Simulation summary

At the DFT (PBEsol) level, the Si adatom on the Si termination of C49-ZrSi₂(110) (lowest-energy surface reconstruction found within the (1×1) cell) (remark: not checked against measurements; its lowest form is Si vacancy plus 2 × Si adatom; may not be converged with the cell's size; this form of the face wouldn't be stable in equilibrium) shows an effective formation energy (against the bulk, stoichiometric crystal at 300 °C) of -0.19 eV.
At the r2SCAN meta-GGA level, the Si vacancy on Pd-terminated Fe2P-type Pd2Si(11-20) (ideal cut, lowest-energy termination) (remark: not checked against measurements; its lowest form is Pd vacancy plus Pd on Si's site; this ideal face wouldn't be stable in equilibrium; the crystal distorts easily, so it may depend on the cell) shows an effective formation energy (against the bulk, stoichiometric crystal at 300 °C) of 0.88 eV.
At the DFT (PBEsol) level, the Si self-interstitial in molybdenum disilicide (No. 139) (remark: not checked against measurements; may not be converged with the cell's size) shows an effective formation energy (stoichiometric crystal at 300 °C) of 5.16 eV.